At the PBE level, MgZnO2 (space group R-3m) (+1.5% biaxial strain in the (0001) plane) shows an out-of-plane strain ε_⊥ for the (0001) orientation of -0.854 %.
At the PBE+D3(BJ) level, SnPtS4 (space group P-3m1) (+1% biaxial strain in the (0001) plane) shows an out-of-plane strain ε_⊥ for the (0001) orientation of -1.537 %.
According to PBE, trigonal manganese germanium nitride (space group P3m1) (biaxially strained by -2% in the (0001) plane) (remark: not the ground state) has an out-of-plane strain ε_⊥ for the (0001) orientation of 0.886 %.
At the PBEsol level, trigonal GaInP2 (space group P3m1) (biaxially strained by -1.6% in the (0001) plane) shows an out-of-plane strain ε_⊥ for the (0001) orientation of 0.762 %.
At the PBE level, trigonal Hg2SSe (space group P3m1) (biaxially strained by -0.75% in the (0001) plane) shows an out-of-plane strain ε_⊥ for the (0001) orientation of 0.622 %.
At the rev-vdW-DF2 level, VSn3S7Se (space group P3m1) (+1% biaxial strain in the (0001) plane) shows an out-of-plane strain ε_⊥ for the (0001) orientation of -1.005 %.
According to rev-vdW-DF2, rhombohedral PbSiSe3 (space group R3m) (biaxially strained by +1.6% in the (0001) plane) has an out-of-plane strain ε_⊥ for the (0001) orientation of -4.607 %.
According to rev-vdW-DF2, trigonal VHfS4 (space group P-3m1) (biaxially strained by -1.2% in the (0001) plane) has an out-of-plane strain ε_⊥ for the (0001) orientation of 0.603 %.
According to PBEsol, rhombohedral Al6GaN7 (space group R3m) (biaxially strained by +1.5% in the (0001) plane) has an out-of-plane strain ε_⊥ for the (0001) orientation of -0.563 %.
At the r2SCAN level, hexagonal SnGe3 (space group P-6m2) (biaxially strained by -2% in the (0001) plane) shows an out-of-plane strain ε_⊥ for the (0001) orientation of 0.741 %.
According to PBE, MgCr6Al2GaAs3 (space group P-6m2) (-0.5% biaxial strain in the (0001) plane) has an out-of-plane strain ε_⊥ for the (0001) orientation of 0.210 %.
According to PBEsol, hexagonal tungsten mononitride (space group P63mc) (biaxially strained by +1.5% in the (0001) plane) has an out-of-plane strain ε_⊥ for the (0001) orientation of -1.077 %.
At the PBE level, rhombohedral lead metaniobate (space group R3) (biaxially strained by -0.5% in the (0001) plane) shows an out-of-plane strain ε_⊥ for the (0001) orientation of 0.069 %.
According to PBE, CuPb4Se4S4 (space group R3m) (+1.2% biaxial strain in the (0001) plane) has an out-of-plane strain ε_⊥ for the (0001) orientation of -0.962 %.
At the PBE level, trigonal SnSiC2 (space group P3m1) (biaxially strained by -1.2% in the (0001) plane) shows an out-of-plane strain ε_⊥ for the (0001) orientation of 0.371 %.
At the PBE level, WMo7N8 (space group P-6m2) (+0.8% biaxial strain in the (0001) plane) shows an out-of-plane strain ε_⊥ for the (0001) orientation of -0.428 %.
According to PBEsol, greenockite (cadmium sulfide) (biaxially strained by -1.2% in the (0001) plane) has an out-of-plane strain ε_⊥ for the (0001) orientation of 1.131 %.
At the r2SCAN level, trigonal WSi3C4 (space group P3m1) (biaxially strained by +0.75% in the (0001) plane) shows an out-of-plane strain ε_⊥ for the (0001) orientation of -0.271 %.
At the PBE+D3(BJ) level, δ-GaSe (space group P63mc) (+2.4% biaxial strain in the (0001) plane) shows an out-of-plane strain ε_⊥ for the (0001) orientation of -1.413 %.
At the PBEsol level, dhcp silver (biaxially strained by -1.2% in the (0001) plane) shows an out-of-plane strain ε_⊥ for the (0001) orientation of 0.997 %.
At the PBEsol level, TaSiC2 (space group P3m1) (+1.2% biaxial strain in the (0001) plane) shows an out-of-plane strain ε_⊥ for the (0001) orientation of -0.652 %.
At the PBEsol level, rhombohedral zinc silicon nitride (space group R3m) (biaxially strained by -1.6% in the (0001) plane) shows an out-of-plane strain ε_⊥ for the (0001) orientation of 0.838 %.
According to PBEsol, Cd2InGa3O8 (space group R-3m) (-1.2% biaxial strain in the (0001) plane) has an out-of-plane strain ε_⊥ for the (0001) orientation of 0.901 %.
At the PBE level, rhombohedral TaVCSi (space group R3m) (biaxially strained by +2.4% in the (0001) plane) shows an out-of-plane strain ε_⊥ for the (0001) orientation of -2.687 %.
According to PBE, rhombohedral ZnMg3Si2O8 (space group R-3m) (biaxially strained by +0.8% in the (0001) plane) has an out-of-plane strain ε_⊥ for the (0001) orientation of -0.468 %.
According to PBEsol, trigonal lithium hexafluorozirconate (space group P-31m) (biaxially strained by -0.5% in the (0001) plane) has an out-of-plane strain ε_⊥ for the (0001) orientation of 0.375 %.
At the PBE+D3(BJ) level, HfSnS2Se2 (space group P3m1) (-3% biaxial strain in the (0001) plane) shows an out-of-plane strain ε_⊥ for the (0001) orientation of 1.475 %.
According to PBE, rhombohedral Hf2Ti3C2N3 (space group R3m) (biaxially strained by -1.2% in the (0001) plane) has an out-of-plane strain ε_⊥ for the (0001) orientation of 0.689 %.
At the PBE level, trigonal ZnCdCaS3 (space group P3m1) (biaxially strained by +1% in the (0001) plane) shows an out-of-plane strain ε_⊥ for the (0001) orientation of -0.757 %.
At the rev-vdW-DF2 level, trigonal ScGe2SbTe5 (space group P3m1) (biaxially strained by -1.5% in the (0001) plane) shows an out-of-plane strain ε_⊥ for the (0001) orientation of 1.236 %.
According to PBE, PbCd5Se6 (space group P3m1) (+2.4% biaxial strain in the (0001) plane) has an out-of-plane strain ε_⊥ for the (0001) orientation of -2.117 %.
At the rev-vdW-DF2 level, trigonal Ge2SbGaTe5 (space group P3m1) (biaxially strained by -2% in the (0001) plane) shows an out-of-plane strain ε_⊥ for the (0001) orientation of 2.152 %.